second intermediate in the aqueous cleavage of the Si-N bond of Si(OH)2-NH in the ring Si(OH)2NH(SiH2NH)3 (a cluster model of silicon nitride) by water, 3 further explicit waters, in pure water, associative path; at this point: adduct
functional: B3LYP-D4/C-PCM
Si-N bond distance (bond to the leaving group): 2.041 Å